DFT results

formula & system & functional & remark & intensity-weighted centroid of the harmonic frequencies [cm^-1] & ω$_{harm}$ (D in place of H) [cm^-1] \\
\hline
α-cristobalite SiO2(101) with 4.9 single silanols per nm² & band of the bend of OH bonded to Hf (2 modes per cell) at the reacting site before the step Hf-O-H* + Ti(OMe)4 → Hf-O-Ti(OMe)3* + MeOH (earlier: HfCl4 binds at O-H and loses Cl as HCl, then H2O replaces the grafted group's Cl with OH, releasing HCl (three times)), 1.6 nm² cell & r2SCAN+rVV10 & such values missed their lab check in r2SCAN+rVV10; less sure, as it couples to atoms that were held & 645 & 480 \\